First-principles data

## SrCuSb (strontium copper antimonide) [P63/mmc, hexagonal], neutral Sb antisite on the Cu site (SbCu), supercell size: 24 atoms, reference: pure elements
PET-MAD-S 1.6 (machine-learned potential) results
formation energy: 1.16 eV

## HfZr3O8 (hafnium zirconium oxide) [P-4m2, tetragonal], neutral O monovacancy (VO) (site 2 of 4), supercell size: 48 atoms, reference: pure elements
PBEsol results
formation energy: 6.26 eV

## WP (tungsten phosphide) [P-6m2, hexagonal], neutral C at an interstitial site (C_i), 36-atom cell, W-rich growth conditions
WC results
remark: doubtful: it includes the strain energy of another functional's geometry
formation energy: 3.49 eV

## CdZnTe2 (cadmium zinc telluride) [R3m, rhombohedral], neutral Cd antisite on the Te site (CdTe) (next to 3 Cd and 1 Zn), supercell size: 28 atoms, reference: pure elements
PBE+D3(BJ) results
remark: doubtful: it includes the strain energy of another functional's geometry
formation energy: 3.06 eV

## intermetallic V2MnFe [P4/mmm, tetragonal], neutral Mn monovacancy (v_Mn), supercell size: 32 atoms, reference: pure elements
PBEsol results
formation energy: 2.11 eV

## Zn2SeTe [P3m1], neutral Zn vacancy (next to 3 Se and 1 Te), 36-atom cell, from the pure elements
PBEsol results
remark: doubtful
formation energy: 2.18 eV

## TaMoS4 (tantalum molybdenum sulfide) [P-6m2, hexagonal], neutral Cu at an interstitial site (Cu_i), supercell size: 24 atoms, reference: pure elements
PET-MAD-S 1.6 (machine-learned potential) results
remark: doubtful: it includes the strain energy of another functional's geometry
formation energy: 0.42 eV

## RuTe2 (ruthenium ditelluride) [Pa-3, cubic], neutral Ru monovacancy (VRu), 24-atom cell, Te-rich growth conditions
LDA results
remark: doubtful: it includes the strain energy of another functional's geometry
formation energy: 1.26 eV

## rutile TiO2 [P42/mnm], neutral O vacancy, under -1% of biaxial strain in the (001) plane, 48-atom cell, O-rich
PBEsol results
formation energy: 4.69 eV

## intermetallic HfTi2 [P-3m1, trigonal], neutral Ti antisite on the Hf site (TiHf), 24-atom cell, Ti-rich growth conditions
PBE results
remark: doubtful: it includes the strain energy of another functional's geometry
formation energy: -0.06 eV

## LiBa3N (lithium barium nitride) [P63/mmc, hexagonal], neutral Li monovacancy (VLi), supercell size: 30 atoms, reference: pure elements
r2SCAN results
formation energy: 0.36 eV

## In2SeS [R3m], neutral In vacancy (next to 1 In and 3 Se), 28-atom cell, from the pure elements
PBE+D3(BJ) results
formation energy: 2.55 eV

## MoNbS2Se2 [P3m1, trigonal], neutral S monovacancy (VS) (next to 3 Mo), supercell size: 24 atoms, reference: pure elements
PBE+D3(BJ) results
formation energy: 3.63 eV

## Ge2SbGaTe5 [P3m1, trigonal], neutral Ge antisite on the Te site (GeTe) (next to 3 Sb), supercell size: 36 atoms, reference: pure elements
SevenNet-0 (machine-learned potential) results
remark: doubtful: it includes the strain energy of another functional's geometry
formation energy: 0.98 eV

## MgZn2Te3 (magnesium zinc telluride) [P3m1, trigonal], neutral O at an interstitial site (O_i), supercell size: 24 atoms, reference: pure elements
PBE+D4 results
remark: doubtful: it includes the strain energy of another functional's geometry
formation energy: -1.38 eV

## rock-salt zinc(II) oxide [Fm-3m, cubic], neutral H at an interstitial site (H_i), 32-atom cell, Zn-rich growth conditions
PBE+D3(BJ) results
formation energy: 1.95 eV